{"formula": "reaction Ni(EtCp)2* → Ni(cyclo[C(CHCH3)CHCHCHCH])(EtCp)* + H* on Al-terminated NiAl(100)", "xc": "optB88-vdW//rev-vdW-DF2", "remark": "the same calculation in rev-vdW-DF2 missed its lab check", "activation energy from the adsorbed reactant [eV]": 0.88, "ETS relative to the gas-phase reactant [eV]": -1.52}
{"formula": "reaction Pt(CH2CHCH2)2* → Pt(CH2CHCH2)* + CH2CHCH2* on Si-terminated PtSi(011) (axes b < a < c) precovered with 2.5 H per nm²", "case": "slab area 1.58 × 10⁻¹⁴ cm² per cell", "xc": "RPBE//rev-vdW-DF2", "remark": "the saddle is mainly another motion than the bond's breaking", "activation energy from the adsorbed reactant [eV]": 0.25, "ETS relative to the gas-phase reactant [eV]": -2.05, "transition-state destabilization relative to the clean surface, both energies referenced to the gas (positive = less stable) [eV]": -0.03}
{"formula": "reaction Cu(hfac)(cod)* → Cu(cyclo[CH2CH2CHCHCH2CHCHCH])(hfac)* + H* on Al-terminated θ-CuAl2(001) precovered with 13.7 H per nm²", "case": "1.83 nm² cell, cod: 1,5-cyclooctadiene, hfac: hexafluoroacetylacetonate", "xc": "RPBE//rev-vdW-DF2", "remark": "the surface itself rearranges; the layer rearranges into a higher form than its reference, and a lower one may exist; an adsorbed state may be short-lived; it may split as it lands; may include a further rebuilding of the surface", "activation energy from the adsorbed reactant [eV]": 2.04}
{"formula": "reaction Mo(C6H6)2* → Mo(cyclo[CCHCHCHCHCH])(C6H6)* + H* on Mo/Si-terminated tetragonal MoSi2(110)", "xc": "optB88-vdW//rev-vdW-DF2", "remark": "the same calculation in rev-vdW-DF2 missed its lab check", "activation energy from the adsorbed reactant [eV]": 0.45, "ETS relative to the gas-phase reactant [eV]": -0.55}
{"formula": "conversion of surface-bound Mo((CH3)3CN)2Cl2 into Mo(CH3C(CH2)(CH3)N)((CH3)3CN)Cl2* and an adsorbed H atom on a (110) molybdenum surface with 6.8 coadsorbed Cl atoms per nm²", "case": "slab area 1.75 × 10⁻¹⁴ cm² per cell", "xc": "rev-vdW-DF2", "remark": "this method missed its lab check on clean surfaces' barriers; a ligand has nearly left the adsorbed molecule", "activation energy from the adsorbed reactant [eV]": 0.92}
{"formula": "Co(CO)3(NO)(ads) → Co(CO)3(ads) + NO(ads) on CoSi(100) (Co/Si termination, Co precoverage 20.5 nm⁻²)", "case": "slab area 1.17 × 10⁻¹⁴ cm² per cell", "xc": "RPBE//rev-vdW-DF2", "remark": "an adsorbed state may be short-lived; it may split as it lands", "activation energy from the adsorbed reactant [eV]": 0.11}
{"formula": "reaction RuCl2(CO)3* → RuCl2(CO)2* + CO* on Ru/Si-terminated CsCl-type RuSi(110) precovered with 3.1 N(CH3)2 per nm²", "case": "slab area 0.97 × 10⁻¹⁴ cm² per cell", "xc": "r²SCAN+rVV10//rev-vdW-DF2", "remark": "the same calculation in rev-vdW-DF2 missed its lab check on clean surfaces' barriers; the surface itself rearranges; the layer rearranges into a higher form than its reference, and a lower one may exist; further bonds break past the saddle", "activation energy from the adsorbed reactant [eV]": 0.73, "ETS relative to the gas-phase reactant [eV]": -2.75, "transition-state destabilization relative to the clean surface, both energies referenced to the gas (positive = less stable) [eV]": 0.15}
{"formula": "reaction Ru(acac)3* → Ru(acac)2* + acac* on Al-terminated RuAl(100) precovered with 14.9 Al per nm²", "case": "1.61 nm² cell, acac: acetylacetonate", "xc": "optB88-vdW//rev-vdW-DF2", "remark": "the same calculation in rev-vdW-DF2 missed its lab check on clean surfaces' barriers; the layer is metastable", "activation energy from the adsorbed reactant [eV]": 0.34, "ETS relative to the gas-phase reactant [eV]": -3.92}